| Compound | Functional | Remark | Activation barrier from the adsorbed reactant [eV] | Energy of the transition state relative to the gas-phase reactant [eV] |
|---|---|---|---|---|
| loss of one Cl atom from adsorbed SiCl3CH3 to the Ru(0001) surface, leaving SiCl2CH3* and Cl* | optB88-vdW//rev-vdW-DF2 | the same calculation in rev-vdW-DF2 missed its lab check | 0.45 | -0.27 |